Task: estimate the Stillinger-Weber (force field) result for trigonal CdZn5STe5 [P3m1].
Answer: Voigt–Reuss–Hill shear modulus 22.45 GPa, Young's modulus (Voigt–Reuss–Hill average) 59.55 GPa, stiffness matrix element C11 87.17 GPa, stiffness matrix element C12 44.23 GPa, stiffness matrix element C13 39.64 GPa and stiffness matrix element C33 93.85 GPa

Q: What does PET-OMat-S (machine-learned potential) give for MnFeNi2P2 [Pmn21]?
A: The Voigt–Reuss–Hill shear modulus is 64.42 GPa and the Young's modulus (Voigt–Reuss–Hill average) is 172.7 GPa.

Task: estimate the MACE-MPA-0 (machine-learned potential) result for orthorhombic ordered Ga0.5Al0.5As0.5Sb0.5 [Pmm2].
Answer: Voigt–Reuss–Hill shear modulus 28.20 GPa and Young's modulus (Voigt–Reuss–Hill average) 72.41 GPa

Q: What does MACE-MPA-0 (machine-learned potential) give for YInTaNbO8 [P2]?
A: The Voigt–Reuss–Hill shear modulus is 46.18 GPa, the Young's modulus (Voigt–Reuss–Hill average) is 124.6 GPa, the Hill-averaged Poisson ratio is 0.349, the polycrystalline longitudinal sound velocity is 5.537 km s⁻¹, the shear sound speed (polycrystalline) is 2.665 km s⁻¹ and the Debye temperature from elastic wave velocities is 380.4 K.